Relaxed structures from a DFT study of the reaction Ni(Me-amd)2* + H* → Ni(Me-amd)* + HMe-amd* on Al/Ni-terminated NiAl(110) precovered with 11.0 H per nm²

They can include metastable forms and reference structures, such as a clean host or a free molecule. Learned potentials proposed many of the starting structures, and made any amorphous part.

A slab (Al56H18Ni56), relaxed in rev-vdW-DF2 with the first 56 atoms held:
130
Lattice="14.112 0 0 -4.704 11.6418 0 0 0 25" pbc="T T F"
Ni 0 0 6
Ni 7.056 0 6
Al 4.704 0.832 6
Al 11.76 0.832 6
Ni 2.352 1.663 6
Ni 9.408 1.663 6
Al 0 2.495 6
Al 7.056 2.495 6
Ni 4.704 3.326 6
Ni 11.76 3.326 6
Al 2.352 4.158 6
Al 9.408 4.158 6
Ni 0 4.989 6
Ni 7.056 4.989 6
Al -2.352 5.821 6
Al 4.704 5.821 6
Ni 2.352 6.652 6
Ni 9.408 6.652 6
Al 0 7.484 6
Al 7.056 7.484 6
Ni -2.352 8.316 6
Ni 4.704 8.316 6
Al 2.352 9.147 6
Al 9.408 9.147 6
Ni 0 9.979 6
Ni 7.056 9.979 6
Al -2.352 10.81 6
Al 4.704 10.81 6
Ni 3.528 0 8.037
Ni 10.584 0 8.037
Al 1.176 0.832 8.037
Al 8.232 0.832 8.037
Ni 5.88 1.663 8.037
Ni 12.936 1.663 8.037
Al 3.528 2.495 8.037
Al 10.584 2.495 8.037
Ni 1.176 3.326 8.037
Ni 8.232 3.326 8.037
Al -1.176 4.158 8.037
Al 5.88 4.158 8.037
Ni 3.528 4.989 8.037
Ni 10.584 4.989 8.037
Al 1.176 5.821 8.037
Al 8.232 5.821 8.037
Ni -1.176 6.652 8.037
Ni 5.88 6.652 8.037
Al 3.528 7.484 8.037
Al 10.584 7.484 8.037
Ni 1.176 8.316 8.037
Ni 8.232 8.316 8.037
Al -1.176 9.147 8.037
Al 5.88 9.147 8.037
Ni -3.528 9.979 8.037
Ni 3.528 9.979 8.037
Al 1.176 10.81 8.037
Al 8.232 10.81 8.037
Ni 2.378 1.593 10.012
Al 7.043 2.507 10.019
Al 2.34 4.175 10.048
Al 9.382 4.151 10.01
Al 2.349 9.157 10.016
Al -2.348 10.782 10.015
Ni 7.049 0.02 10.063
Al 11.789 0.849 10.059
Al 4.71 0.852 10.098
Ni 9.39 1.675 10.058
Al -0.053 2.473 10.097
Ni 4.665 3.36 10.11
Ni 11.747 3.365 10.1
Ni -0.009 4.951 10.103
Ni 7.05 5.014 10.078
Al -2.335 5.826 10.101
Al 4.718 5.847 10.085
Ni 9.445 6.62 10.15
Ni 2.369 6.651 10.106
Al 0.009 7.474 10.086
Al 7.06 7.508 10.127
Ni -2.343 8.291 10.103
Ni 4.711 8.331 10.064
Al 9.396 9.106 10.069
Ni 0.018 9.99 10.057
Ni 7.057 9.998 10.075
Al 4.701 10.819 10.077
Ni -4.677 11.605 10.104
H 1.846 2.569 11.156
Ni 10.616 0.052 12.009
Ni -3.481 9.917 12
Ni 3.415 9.975 12.002
Ni 6.003 1.745 12.052
Al 10.536 2.449 12.06
Ni 8.185 3.295 12.069
Al 5.864 4.173 12.086
Ni 10.429 4.811 12.092
Ni 3.498 4.943 12.113
Al 8.218 5.811 12.092
Al 1.2 5.863 12.119
Al 3.559 7.497 12.105
Ni 1.255 8.408 12.092
Al -1.113 9.227 12.07
Al 5.833 9.232 12.149
Al 8.241 10.787 12.115
Al 1.133 10.937 12.148
Ni -1.275 11.61 12.06
Al 1.162 0.78 12.179
Al 8.261 0.767 12.155
Al 3.605 2.401 12.23
Ni 1.026 3.369 12.243
Al -1.278 4.343 12.194
Al 10.706 7.364 12.177
Ni 12.969 1.601 12.344
Ni 8.28 8.352 12.326
Ni 5.855 6.688 12.367
Ni -0.934 6.889 12.424
H 9.083 4.372 13.03
H 9.813 8.773 13.015
H 2.578 8.913 13.036
H -2.232 10.566 13.008
H 11.462 1.203 13.065
H 6.896 2.76 13.054
H -0.392 2.992 13.128
H 2.138 4.455 13.053
H 4.911 5.407 13.085
H 7.389 7.041 13.14
H 0.003 8.106 13.159
H 13.678 0.548 13.327
H 11.404 4.493 13.311
H -0.379 5.741 13.349
H 5.132 7.773 13.293
H 7.566 9.422 13.285
H -2.148 7.168 13.43
